With r²SCAN, we obtain for trigonal ScTi2N3 in P-3m1, No. 164 a mean atomic volume of 10.0 A^3/atom. With LDA, we obtain for trigonal In2GaN3 in P-3m1, No. 164 (at the lattice parameters of Sc2GaN3) an electron effective mass of 0.25 mₑ. With EAM (force field), we obtain for monoclinic NiPt2Au9 in C2/m, No. 12 a mean atomic volume of 16.1 A^3/atom. Calculations on tetragonal Sr2CaRuSe6 in I4/m, No. 87 with rev-vdW-DF2 yield an electronic DOS in a window of about ±0.2 eV centered on the Fermi energy of 0.664 states/eV per atom. With PET-OMat-S (machine-learned potential), we obtain for hexagonal Ti4AgC2Sb in P-6m2, No. 187 an elastic stiffness c44 of 44.83 GPa, a VRH Poisson's ratio of 0.300, a longitudinal wave velocity of the polycrystalline aggregate of 5.644 km/s, a transverse acoustic velocity vT in polycrystalline form of 3.018 km/s and a θD from the mean sound velocity of 409.5 K. Calculations on AgIn2AsSe2 in I-4m2 with r²SCAN yield an enthalpy of formation of -0.48 eV/atom. With r²SCAN, we obtain for tetragonal IrSi in P4/nmm, No. 129 (remark: doubtful) an average electron speed at the Fermi level of 4.904 10⁵ m/s. With evGW0@r²SCAN, we obtain for BeCd2Se3 in P3m1 a computed band gap of 2.02 eV. With GGA-PBEsol, we obtain for trigonal Mg3Hg3S4Se2 in P3m1, No. 156 (remark: without LO-TO splitting) a highest optical phonon frequency at Γ of 360 cm⁻¹. Calculations on VMo in Pm-3m (1 + 1 superlattice) with HISS yield a computed band gap of 0.00 eV. With LDA, we obtain for rhombohedral Ta2Ti3Ni in R-3m, No. 166 (remark: doubtful: it includes the strain energy of another functional's geometry) an enthalpy of formation of -0.07 eV/atom. With LAK, we obtain for Sc2SnSb in R-3m an electronic DOS in a window of about ±0.2 eV centered on the Fermi energy of 0.404 states/eV per atom and an average electron speed at the Fermi level of 5.941 10⁵ m/s. Calculations on HfZr2In9 in Fmmm with SG4 yield an electronic DOS in a window of about ±0.4 eV centered on the Fermi energy of 0.376 states/eV per atom and an E_mix (ref. ZrIn3 and HfIn3, both I4/mmm) of -0.342 meV per atom. Calculations on monoclinic Sc2TiNbO7 in Cm, No. 8 with HSE06 (remark: doubtful: a missing or small moment may come from starting with too little spin, or none) yield an electronic DOS in a window of about ±0.4 eV centered on the Fermi energy of 0.147 states/eV per atom. With GGA-PBEsol, we obtain for Hf2TaNbGe2 in Immm (+1.5% shear strain between [001] and [010]) (remark: without LO-TO splitting) a highest optical phonon frequency at Γ of 281 cm⁻¹. With r²SCAN, we obtain for cubic Ba2VSbO6 in Fm-3m, No. 225 a theoretical density of 6.795 g cm⁻³, a mean nearest-neighbor separation of 2.176 angstrom, a unit-cell edge length a of 8.098 angstrom and a ⟨dNN⟩ (V site, 6-fold coordination) of 2.052 angstrom.